[PBEsol+DMFT] Ba2VSbO6 (Fm-3m): maximum dynamically screened moment of a d shell in the paramagnetic state = 1.970 μ_B, maximum equal-time d-shell moment = 2.149 μ_B
[PBEsol+DMFT] V6N (P-31m), fixed Ti6N cell: maximum dynamically screened moment of a d shell in the paramagnetic state = 0.667 μ_B, maximum equal-time d-shell moment = 2.106 μ_B, quasiparticle mass renormalization = 1.720